Calculations on the etch step (*O)3Si(OH) + HF(g) → (*O)2SiF(OH) + *OH (HF breaking the Si-O back bond) on amorphous SiO2 with 1.4 free OH per nm² (at the Si that starts bonded to O at 1.62, O at 1.64, O at 1.64 and O at 1.66 Å, whose 1.64 Å bond breaks, 1.45 nm² cell) with transition-state theory on HSE06-D3(BJ)//r2SCAN+rVV10 (remark: r2SCAN+rVV10 missed its lab check on barriers; one patch of a glass that a learned potential made; one site of one small amorphous model; the surface is metastable, as it has a lower form) yield a log10 of the reaction rate per free site in s⁻¹ from the gas phase at 1 Torr and 25 °C of -8.7, a log10 of the reaction rate per free site in s⁻¹ from the gas phase at 1 Torr and 250 °C of -4.2 and a log10 of the reaction rate per free site in s⁻¹ from the gas phase at 1 Torr and 600 °C of -1.7. Calculations on the etch step (*Si)3Si• + SF4(g) → (*Si)3SiF + SF3(g) (the dangling bond taking F from SF4) on Si(111) with a monolayer of H (one on each outermost Si atom) (A_cell = 1.15 nm²) with transition-state theory on HSE06-D3(BJ)//r2SCAN+rVV10 (remark: this method missed its lab check on barriers; semilocal DFT tends to lower or remove radicals' barriers) yield a log10 of the reaction rate per free site in s⁻¹ from the gas phase at 1 Torr and 25 °C of -1.6, a log10 of the reaction rate per free site in s⁻¹ from the gas phase at 1 Torr and 250 °C of -0.2, a log10 of the reaction rate per free site in s⁻¹ from the gas phase at 1 Torr and 600 °C of 0.8, a log10(k/s⁻¹) for barrier crossing from the adsorbed state at 25 °C of 3.5, a log10(k/s⁻¹) for barrier crossing from the adsorbed state at 250 °C of 7.6 and a log10(k/s⁻¹) for barrier crossing from the adsorbed state at 600 °C of 9.8.